First-principles data

Q: What does r2SCAN+rVV10 give for tetragonal GeSiSe$_{4}$ [I$\bar{4}$]?
A: The computed band gap is 1.8 eV.

Task: estimate the r2SCAN result for Mg18Ni8CdInSb8Te12 [Pm].
Answer: density 5.56 g/cm³, energy above competing phases 58 meV/atom, cohesive energy 3.15 eV/atom and states at Fermi level 0.22 per eV per atom

Q: What does r2SCAN give for cubic Ti$_{7}$TaC$_{8}$ [Fm$\bar{3}$m]?
A: The bulk modulus is 273 GPa.

Q: What does r2SCAN give for trigonal B$_{3}$AsP$_{2}$ [P3m1]?
A: The energy of formation is -0.3 eV/atom.

Task: estimate the r2SCAN result for cubic TmIr [Pm$\bar{3}$m].
Answer: energy of formation -1.0 eV/atom

Task: estimate the r2SCAN+rVV10 result for the V$_{Te}^{0}$ defect in rhombohedral BiScTe$_{3}$ [R3m] (Te-rich).
Answer: defect formation energy 1.8 eV

Task: estimate the r2SCAN+rVV10 result for monoclinic K$_{4}$SnS$_{4}$ [P2$_{1}$] (no spin).
Answer: volume 29 Å³/atom

Task: estimate the HSE06+D3 result for tetragonal Bi$_{6}$Cu$_{2}$ThO$_{8}$I$_{2}$Cl$_{6}$ [I4/mmm].
Answer: volume 19 Å³/atom

Q: What does r2SCAN+rVV10 give for tetragonal NbMo$_{4}$As$_{4}$ [I4/m]?
A: The density is 8.38 g/cm³, the energy above competing phases is 6 meV/atom, the cohesive energy is 5.20 eV/atom and the states at Fermi level is 0.29 per eV per atom.

Q: What does r2SCAN+rVV10 give for CO$_{2}$-I?
A: The shear modulus is 6 GPa and the Young's modulus is 16 GPa.
Experiment gives it a Young's modulus of 13.12 GPa (solid, 80 K).

Task: estimate the r2SCAN+rVV10 result for Ba3SrC6 [P-1].
Answer: shear modulus 25 GPa and Young's modulus 66 GPa

Task: estimate the r2SCAN+rVV10 result for orthorhombic CsY$_{30}$N$_{30}$ [Fmmm].
Answer: energy of formation -1.9 eV/atom

Q: What does r2SCAN give for triclinic SnTa$_{2}$TeO$_{10}$ [P1]?
A: The bulk modulus is 138 GPa.

Q: What does r2SCAN+rVV10 give for HoAsO4 [I41/a]?
A: The volume is 11 Å³/atom.

Q: What does r2SCAN give for CuSc2Ti6N7 [P4332]?
A: The energy of formation is -1.6 eV/atom.

Task: estimate the r2SCAN result for half-Heusler YAuSn.
Answer: energy of formation -1.0 eV/atom